Calculated properties

r2SCAN shifted to the HSE06 gap gives Zn2AlCr3Se8 [R-3m] a static refractive index n(0) of 2.91, a high-frequency dielectric constant of 8.44, a refractive index at a wavelength of 589 nm of 3.42, a long-wavelength refractive-index anisotropy of 0.021, a Δn at 589 nm of 0.017 and a photon energy at which the direct absorption coefficient reaches 1 μm⁻¹ of 2.26 eV.
r2SCAN+U shifted to the HSE06 gap predicts that EuCoTeO6 [P-31c] has a static refractive index n(0) of 2.05, a high-frequency dielectric constant of 4.20, a refractive index at a wavelength of 589 nm of 2.16, a long-wavelength refractive-index anisotropy of 0.080, a Δn at 589 nm of 0.135 and an Abbe number V_d of 7.1.